At the r²SCAN level, ScMg2In (P4/mmm) shows a Mg NQCC (absolute value) of 4.02 MHz, a highest zero-field quadrupole resonance frequency of the Mg nuclei of 1.18 MHz, an EFG tensor eigenvalue Vzz for In of 9.32 ×10²¹ V/m², an EFG asymmetry parameter η at the In site of 0.00, an In NQCC (absolute value) of 174 MHz and a highest zero-field quadrupole resonance frequency of the In nuclei of 29.0 MHz.
According to r²SCAN, MgIrCu (Imma) has a stiffness coefficient c44 of 81.2 GPa, a stiffness coefficient c55 of 84.8 GPa and a stiffness coefficient c66 of 47.9 GPa.
At the r²SCAN+rVV10 level, RbInThCl6 (P-31c) shows an average atomic basin volume of rubidium from Bader analysis of 29.1 Å³, an average atomic basin volume of indium from Bader analysis of 32.7 Å³, an average atomic basin volume of thorium from Bader analysis of 20.2 Å³ and an average atomic basin volume of chlorine from Bader analysis of 36.0 Å³.
According to r²SCAN shifted to the HSE06 gap, Ag2ZrF6 (P4_2/mnm) has a photon energy at which the direct absorption coefficient reaches 1 μm⁻¹ of 5.11 eV, a theoretical energy difference ΔE (absorption onset minus band gap) of 0.72 eV, a photon energy at which the direct absorption coefficient reaches 10 μm⁻¹ of 6.29 eV, an absorption coefficient at 589 nm from direct transitions of 0.00 per μm and an ideal solar conversion efficiency of a 0.5 micron thick PV cell without phonon-assisted absorption of 0.0 %.
At the HSE level, C18H28Br2 (P-1) shows a theoretical direct band gap of 5.04 eV and a bandgap calculated with spin–orbit coupling (SOC) of 5.01 eV.
According to r²SCAN, Ca2CoPt3Si4 (P-4m2) has a n(Co 3d) per atom summed over filled states of 8.0, a centre of gravity of the occupied Co 3d states with respect to the Fermi energy of -1.93 eV, a n(Pt 5d) per atom summed over filled states of 9.0, a centre of gravity of the occupied Pt 5d states with respect to the Fermi energy of -4.54 eV, a n(Si 3p) per atom summed over filled states of 3.1 and a centre of gravity of the occupied Si 3p states with respect to the Fermi energy of -3.93 eV.
At the r²SCAN+rVV10 level, bromine pentafluoride (Cmc2_1) shows a heat of formation of -1.03 eV/atom.
According to r²SCAN, Mg3PdAl3Si2 (P-62m) has a n(Pd 4d) per atom summed over filled states of 9.4, a centre of gravity of the occupied Pd 4d states with respect to the Fermi energy of -4.21 eV, a n(Al 3p) per atom summed over filled states of 2.5, a centre of gravity of the occupied Al 3p states with respect to the Fermi energy of -3.91 eV, a n(Si 3p) per atom summed over filled states of 3.7 and a centre of gravity of the occupied Si 3p states with respect to the Fermi energy of -3.03 eV.
According to r²SCAN, Y2SnSi (P2_1/m) has an absorption cross section per unit volume of a small sphere in water from 400 to 700 nm of 13 μm²/μm³ and an absorption cross section per unit volume of a small sphere in water from 700 to 1350 nm of 7.6 μm²/μm³.
At the r²SCAN level, FeNi2Pt (P4/mmm) shows a volume of 12.3 A^3/atom.
At the r²SCAN level, La2Ga3Si (Fmmm) shows a volume of 23.1 A^3/atom.
According to r²SCAN+rVV10, CsTl2Br2Cl (I4/mmm) has a n(Cs 5p) per atom summed over filled states of 6.0, a centroid of the occupied Cs 5p PDOS (E_VBM = 0) of -7.10 eV, a n(Tl 6s) per atom summed over filled states of 1.9, a centroid of the occupied Tl 6s PDOS (E_VBM = 0) of -3.72 eV, a n(Tl 6p) per atom summed over filled states of 0.8 and a n(Br 4p) per atom summed over filled states of 5.4.
At the r²SCAN level, CoNi6Pt5 (Immm) shows an average atomic basin volume of cobalt from Bader analysis of 10.4 Å³, an average atomic basin volume of nickel from Bader analysis of 10.1 Å³ and an average atomic basin volume of platinum from Bader analysis of 16.4 Å³.
According to r²SCAN+U, Li4Mn3V(PO4)4 (Pm) has an EFG tensor eigenvalue Vzz for V of 1.08 ×10²¹ V/m², an EFG asymmetry parameter η at the V site of 0.76, a V NQCC (absolute value) of 1.36 MHz and a highest zero-field quadrupole resonance frequency of the V nuclei of 0.274 MHz.
At the r²SCAN level, LaMgNi10 (Pmmm) shows a plasma frequency of 3.71 eV, a √⟨v_F²⟩ of 2.96 ×10⁵ m/s, a ρ0λ product of 12.5 ×10⁻¹⁶ Ω m², a lowest Drude plasma frequency of 3.39 eV, a maximum Drude plasma frequency of 3.98 eV and a ρ × λ (best axis) of 10.1 ×10⁻¹⁶ Ω m².
At the r²SCAN level, Pd5Cu4Ag (P4/mmm) shows a ρλ along the worst axis of 16.2 ×10⁻¹⁶ Ω m².